crystal, case, functional, remark, formation energy in charge state -1 [eV]
F_O in amorphous In-Ga-Zn-O (In:Ga:Zn = 3:1:1), "replacing O that was bonded to Zn at 1.96, 2.06 and 2.14 Å and In at 2.08 Å, Fermi energy at the conduction band edge, with respect to ½F2 and ½O2", DD-PBE0, "a learned potential made the glass; not checked against measurements; one site in one model; the ion has left its site, so it's more like an interstitial near a neutral vacancy", -0.16